Simulation summary

| Formula | System | Method | Remark | Result |
|---|---|---|---|---|
| a-InGaZnO4 obtained at a quenching rate of 3 K ps⁻¹ | O atom (neighbours Zn at 1.87 Å (which has 4 O), Zn at 1.93 Å (4 O), In at 2.07 Å (5 O)), defect-free, quenched sample 1, 1 eV broadening, energy scale calibrated to ZnO's measured peak | r²SCAN with a full core hole | not checked against measurements; a learned potential made the glass | O K-edge σ_abs at peak 1 of 3 0.76 Mb; peak absorption cross section at the oxygen K edge (2nd peak out of 3) 0.92 Mb; O K-edge XAS peak height (absolute cross section, 3rd of 3 peaks) 0.83 Mb |
| a-In–Ga–Zn–O with cation ratio In:Ga:Zn = 1:2:1 | O atom (neighbours Ga at 1.85 Å (which has 4 O), Ga at 1.87 Å (4 O), In at 2.14 Å (5 O)), defect-free, quenched sample 1, 1 eV broadening, energy scale calibrated to ZnO's measured peak | r²SCAN with half a core hole | not checked against measurements; a learned potential made the glass | σ_peak of the O K-edge absorption (single peak) 1.55 Mb |
| a-In–Ga–Zn–O with cation ratio In:Ga:Zn = 3:1:1 | O atom (neighbours Ga at 1.88 Å (which has 4 O), In at 2.17 Å (6 O), In at 2.24 Å (6 O), In at 2.38 Å (5 O)), defect-free, quenched sample 1, 1 eV broadening, energy scale calibrated to ZnO's measured peak | LAK with a full core hole on r²SCAN geometries | not checked against measurements; a learned potential made the glass | O K-edge σ_abs at peak 1 of 3 1.48 Mb; peak absorption cross section at the oxygen K edge (2nd peak out of 3) 0.64 Mb; O K-edge XAS peak height (absolute cross section, 3rd of 3 peaks) 0.59 Mb |
| a-In-Ga-O (cation ratio In:Ga = 1:1) | O atom (neighbours Ga at 1.83 Å (which has 4 O), Ga at 1.83 Å (4 O), In at 2.11 Å (6 O)), defect-free, quenched sample 1, 1 eV broadening, energy scale calibrated to ZnO's measured peak | r²SCAN with a full core hole | not checked against measurements; a learned potential made the glass | O K-edge σ_abs at peak 1 of 2 1.62 Mb; peak absorption cross section at the oxygen K edge (2nd peak out of 2) 0.77 Mb |
| amorphous In-Zn oxide (In:Zn = 1:1) | O atom (neighbours In at 2.07 Å (which has 5 O), Zn at 2.12 Å (4 O), In at 2.21 Å (6 O), In at 2.55 Å (5 O); 2.93 Å from the defect) at an O vacancy (charge +2; the missing O was bonded to 3 In; nearest metals In at 1.9 Å, In at 2.1 Å, In at 2.6 Å, Zn at 2.9 Å and Zn at 3.3 Å), 1 eV broadening, energy scale calibrated to ZnO's measured peak | LAK with a full core hole on r²SCAN geometries | not checked against measurements; a learned potential made the glass | O K-edge σ_abs at peak 1 of 2 1.01 Mb; peak absorption cross section at the oxygen K edge (2nd peak out of 2) 0.94 Mb |
| a-In–Ga–Zn–O with cation ratio In:Ga:Zn = 4:2:3 | O atom (neighbours Ga at 1.96 Å (which has 5 O), Ga at 2.10 Å (5 O), In at 2.22 Å (6 O)), defect-free, quenched sample 1, 1 eV broadening, energy scale calibrated to ZnO's measured peak | r²SCAN with a full core hole | not checked against measurements; a learned potential made the glass | O K-edge σ_abs at peak 1 of 2 1.29 Mb; peak absorption cross section at the oxygen K edge (2nd peak out of 2) 0.87 Mb |
| amorphous In-Ga-Zn oxide (In:Ga:Zn = 1:1:4) | O atom (neighbours Ga at 1.85 Å (which has 4 O), Zn at 2.01 Å (4 O), Zn at 2.01 Å (5 O), Zn at 2.03 Å (4 O)), defect-free, quenched sample 4, 1 eV broadening, energy scale calibrated to ZnO's measured peak | r²SCAN with a full core hole | not checked against measurements; a learned potential made the glass | O K-edge σ_abs at peak 1 of 2 1.09 Mb; peak absorption cross section at the oxygen K edge (2nd peak out of 2) 1.07 Mb |
| a-In–Ga–Zn–O with cation ratio In:Ga:Zn = 2:1:2 | O atom (neighbours Zn at 1.94 Å (which has 4 O), Zn at 2.05 Å (4 O), In at 2.15 Å (6 O), In at 2.21 Å (5 O)), defect-free, quenched sample 4, 1 eV broadening, energy scale calibrated to ZnO's measured peak | r²SCAN with half a core hole | not checked against measurements; a learned potential made the glass | σ_peak of the O K-edge absorption (single peak) 1.23 Mb |